{"compound": "diamond-cubic germanium", "system": "substitutional nitrogen paired with substitutional silicon, N↑ − N↓ equivalent to 1 μB at q = 0 and 0 μB at q = -1", "method": "DD-r²SCAN", "total mass-weighted distortion ΔQ (0/-1) [amu^½ Å]": 3.54, "maximum ionic displacement between the 0 and -1 charge states [Å]": 0.29}
{"compound": "a free-standing (110) film of 8 cation layers cut from monoclinic (P21/c) ZrO2", "system": "with 3 × (O replaced by NH) on each face per 39 Å² cell", "method": "HSE06 on r²SCAN+rVV10 geometries", "remark": "not checked against measurements", "surface energy (mean of both faces, relative to the crystal and free NH3 and H2O at 0 K) [J/m²]": 2.73, "relative energy ΔE with the bulk m-phase (P21/c) and isolated NH3 and H2O at 0 K as reference states [meV per cation]": 820.0, "energy of reaction of the bare film with NH3 to release H2O, per O replaced by NH (exothermic if negative) [eV]": 1.088}
{"compound": "gas-phase reaction HfCpCl3 + Si(CH3)(OSiH3)3 → Hf(CH3)Cl3 + Si(OSiH3)3(cyclo[CHCHCHCHCH])", "system": "second reactant: a molecular model of a methyl; surface modeled: a low-k organosilicate", "method": "ωB97X-D3(BJ)", "ΔS of reaction at 1 bar and 298 K [J/(mol K)]": 8.8, "change in zero-point energy on reaction [kJ/mol]": -8.7}
{"compound": "the aqueous cleavage of the Ge-H bond of Ge(GeH3)2F-H (a cluster model of germanium) by HF2⁻", "system": "3 further explicit waters, etchant at 1 mol/L, associative path", "method": "ωB97M-V/C-PCM//B3LYP-D4", "remark": "this method missed its lab check", "complexation free energy at 25 °C (reactant complex minus separated reactants) [kJ/mol]": 23.0, "ΔGIM relative to the sum of the isolated reactants (adduct intermediate, T = 25 °C) [kJ/mol]": 18.4, "ΔG(TS2, Ge–H cleavage + H transfer) vs. separated reactants at 25 °C [kJ/mol]": 122.4, "Gibbs energy ΔG of the post-reactive complex relative to the reactants at infinite separation (25 °C) [kJ/mol]": -7.9}
{"compound": "H3O⁺-assisted cleavage of the Si–N bond by HF in water for the Si(NH2)3-NHBH2 cluster model of SiBN", "system": "3 more waters included explicitly, 1 mol dm⁻³ etchant with its components already associated, proceeds associatively", "method": "ωB97M-V/SMD//B3LYP-D4", "remark": "this method missed its lab check; probably overstates the barrier, as another protonated group would leave first; ωB97M-V's Si-N barriers are far below those from measured etch rates", "gas-phase ΔEel part of the activation Gibbs energy at 25 °C [kJ/mol]": 150.8, "implicit-solvent correction to the activation free energy at 25 °C [kJ/mol]": -26.0, "ΔZPE‡ at 25 °C [kJ/mol]": -9.5, "thermal enthalpy part of the Gibbs energy barrier at 25 °C [kJ/mol]": -1.7, "activation entropy term −TΔS‡ at 25 °C [kJ/mol]": 4.7}
{"compound": "gaseous SnH2(OH)", "system": "name: dihydrido(hydroxo)tin", "method": "ωB97X-D3(BJ)", "zero-point energy [eV]": 0.692, "harmonic frequency of the softest vibrational mode [cm^-1]": 257, "highest ν_harm [cm^-1]": 3901}
{"compound": "ferroelectric o-phase (Pca21) Hf0.5Zr0.5O2 (001) layer between two grounded Mo (110) contacts", "system": "8 cation planes thick, ordered alloy, bcc Mo strained to fit the film, abrupt single-domain model, polarization counted from cubic fluorite, with 1/2 O removed and 1/2 N added for each outermost cation at its top interface, polarized toward the top interface", "method": "HSE06 band edges on the r²SCAN+rVV10 line-up", "remark": "this method missed its lab check", "electron Schottky barrier height with polarization pointing away from the interface [eV]": 2.04, "electron SBH at the interface on the head side of the polarization vector [eV]": 1.76, "hole barrier height for polarization directed away from the interface [eV]": 3.74, "Schottky barrier for holes ΦBp (P toward the contact) [eV]": 4.02}
{"compound": "monoclinic ordered Sc0.125Al0.875N", "space_group": "Cm, #8", "system": "substitutional titanium impurity at the aluminum site, ordered-alloy cell, site 2a, N coordination number 4, mean interatomic distance to these N atoms 1.91 Å", "method": "HSE", "remark": "less sure for a partly filled d or f shell; the host's gap may be too narrow; this method missed its lab check", "ε(+/0) − Ev [eV]": 3.48, "Ec − ε(+/0) [eV]": 1.90, "ε(0/−) − Ev [eV]": 4.73, "Ec − ε(0/−) [eV]": 0.65}